Simulation summary

RPBE-D3//r²SCAN+rVV10 gives N,N'-diisopropylformamidine adsorbed on α-cristobalite SiO2(101) with 4.9 single silanols per nm² (adsorbed as the whole molecule, 0.61 per square nanometre) (remark: the same calculation in r2SCAN+rVV10 missed its lab check) an adsorption energy (negative if bound) of -1.13 eV. rev-vdW-DF2//r²SCAN+rVV10 predicts that thiophene adsorbed on amorphous HfO2 with 6.7 OH per nm² (adsorbed as the whole molecule, 0.84 per square nanometre) (remark: not checked against measurements; one small patch, and a learned potential made the glass) has an adsorption energy (negative if bound) of -0.63 eV. RPA@PBEsol//r²SCAN+rVV10 gives dimethylaluminium chloride adsorbed on Si(100)-(2×1) terminated by one F on each dimer atom (adsorbed as the whole molecule, 0.85 per square nanometre) (remark: not checked against measurements; counts from the monomer, though the vapour can be largely dimers; at best metastable, as a reacted form is lower in r2SCAN+rVV10) an adsorption energy (negative if bound) of -0.69 eV. ωB97M-V//r²SCAN+rVV10 gives BF3/a-Al2O3 with 7.2 surface OH groups per nm² (adsorbed as the whole molecule, 0.90 per square nanometre) (remark: not checked against measurements; one small patch, and a learned potential made the glass; the surface is metastable, as it has a lower form; a bond of the surface opens) an adsorption energy (negative if bound) of -1.81 eV.